Simulation summary

La2Ni4AuSb3 (space group P-4m2), Ag substituting for Au, 1 in 4 / HSE / substitution energy E_sub 0.38 eV
ordered In0.75Al0.25Sb (space group Cm, #8), phosphorus on the antimony site (P_Sb) (site 6 of 8), 1-in-16 replacement / PET-MAD-S 1.6 (machine-learned potential) / substitution energy E_sub -0.04 eV
SrPuO4 (space group R-3m), S substituting for O (4-fold site), 1 in 16 / MACE-MPA-0 (machine-learned potential) / substitution energy E_sub 4.25 eV
Y2AuP2O (space group C2/m), F substituting for O, 1 in 6 / r²SCAN / substitution energy E_sub 0.16 eV
germanium(IV) nitride (space group P31c, #159), manganese on the germanium site (Mn_Ge) (site 2 of 2), 1-in-12 replacement / optPBE-vdW (remark: doubtful: it includes the strain energy of another functional's geometry) / substitution energy E_sub 0.86 eV
Ruddlesden-Popper Ba2ZrO4 (space group I4/mmm), Sr substituting for Zr, 1 in 5 / HSE (remark: doubtful: it includes the strain energy of another functional's geometry) / substitution energy E_sub 9.48 eV
SrCa2Zn2 (space group P4/mbm), Cd substituting for Zn, 1 in 12 / HSE / substitution energy E_sub -0.22 eV
GaB2P2Sb (space group P3m1), As substituting for P (next to 3 B and 1 Ga), 1 in 8 / SCAN (remark: doubtful: it includes the strain energy of another functional's geometry) / substitution energy E_sub 0.03 eV
chalcopyrite AgAlSe2 (space group I-42d), Pd substituting for Ag, 1 in 10 / r2SCAN+D3(BJ) (remark: doubtful: it includes the strain energy of another functional's geometry) / substitution energy E_sub 0.79 eV
A15 V3Ge (space group Pm-3n, #223), tin on the vanadium site (Sn_V), 1-in-24 replacement / MACE-MPA-0 (machine-learned potential) / substitution energy E_sub 1.51 eV
nickel carbodiimide (space group Cmcm, #63), phosphorus on the nitrogen site (P_N), 1-in-16 replacement / HSE (remark: doubtful: it includes the strain energy of another functional's geometry) / substitution energy E_sub 2.70 eV
fluorite calcium fluoride, hafnium on the calcium site (Hf_Ca), 1-in-8 replacement / HSE / substitution energy E_sub 5.47 eV
C1 S1 V2 (space group R-3m, #166), selenium on the sulfur site (Se_S), 1-in-7 replacement / r²SCAN / substitution energy E_sub 0.82 eV
rock-salt magnesia, tin on the magnesium site (Sn_Mg), 1-in-16 replacement / r²SCAN / substitution energy E_sub 7.15 eV
Pt1 Se4 Te1 (space group C2/m, #12), arsenic on the selenium site (As_Se) (2-fold site), 1-in-24 replacement / N12 (remark: doubtful: it includes the strain energy of another functional's geometry) / substitution energy E_sub 0.09 eV
B2 Rh5 Sc2 Ti1 (space group P4/mbm, #127), selenium on the boron site (Se_B), 1-in-8 replacement / r²SCAN / substitution energy E_sub 1.77 eV
Fe1 O6 Pd2, cobalt on the palladium site (Co_Pd) in a sheet, 1-in-8 replacement / LDA (remark: doubtful: it includes the strain energy of another functional's geometry) / substitution energy E_sub -2.64 eV
Ba1 Cu1 Pt1 (space group P-6m2, #187), gold on the platinum site (Au_Pt), 1-in-8 replacement / optB88-vdW (remark: doubtful: it includes the strain energy of another functional's geometry) / substitution energy E_sub 0.01 eV
Sb2 Te1 Zn1 (space group R3m, #160), selenium on the tellurium site (Se_Te), 1-in-7 replacement / MACE-MPA-0+D3(BJ) (machine-learned potential) / substitution energy E_sub -0.49 eV
TaS2 (space group R-3m), Mg substituting for Ta, 1 in 8 / PET-OMat-S (machine-learned potential) (remark: doubtful: it includes the strain energy of another functional's geometry) / substitution energy E_sub 0.55 eV
Ag4 Ca3 Mg7 (space group C2/m, #12), zinc on the magnesium site (Zn_Mg) (site 4 of 4), 1-in-21 replacement / r2SCAN+rVV10 / substitution energy E_sub -0.03 eV
Cr2 Hf1 N5 Nb2 (space group R3m, #160), iron on the chromium site (Fe_Cr) (site 1 of 2), 1-in-8 replacement / r2SCAN+rVV10 (remark: doubtful: it includes the strain energy of another functional's geometry) / substitution energy E_sub 0.85 eV
Ta2PdS6 (space group C2/m), Ge substituting for S (site 3 of 3), 1 in 18 / r2SCAN-L (remark: doubtful: it includes the strain energy of another functional's geometry) / substitution energy E_sub 2.56 eV
Al2 Ir1 Ni2 Rh1 Ti2 (space group P-4m2, #115), hafnium on the titanium site (Hf_Ti), 1-in-8 replacement / r2SCAN+SOC (remark: doubtful: it includes the strain energy of another functional's geometry) / substitution energy E_sub 0.07 eV
AlB2-type scandium diboride, gallium on the boron site (Ga_B), 1-in-16 replacement / GGA-PBEsol / substitution energy E_sub 2.35 eV
Pd13Te3 (space group Fd-3m), Cl substituting for Te (site 2 of 2), 1 in 6 / PET-OMAD-S (machine-learned potential) / substitution energy E_sub 1.88 eV
Mn2FeGe (space group P4/mmm), Cd substituting for Mn, 1 in 16 / GGA-PBEsol / substitution energy E_sub 1.78 eV
Ru2Al3 (space group I4/mmm), Ag substituting for Ru, 1 in 10 / MACE-MPA-0 (machine-learned potential) / substitution energy E_sub 1.57 eV
ordered SnS1.5Se0.5 (space group P3m1, #156), tellurium on the sulfur site (Te_S) (site 4 of 6), 1-in-18 replacement / r2SCAN+D3(BJ) / substitution energy E_sub 0.86 eV
Au2 Nb1 (space group P6/mmm, #191), indium on the niobium site (In_Nb), 1-in-9 replacement / HSE (remark: doubtful) / substitution energy E_sub 0.99 eV
Al1 Pd3 Pt4 (space group C2/m, #12), cadmium on the aluminum site (Cd_Al), 1-in-4 replacement / MS0 (remark: doubtful: it includes the strain energy of another functional's geometry) / substitution energy E_sub 2.65 eV
Ba1 I2 O6 (space group C2/c, #15), lanthanum on the barium site (La_Ba), 1-in-4 replacement / r2SCAN+D4 (remark: doubtful: it includes the strain energy of another functional's geometry) / substitution energy E_sub -0.09 eV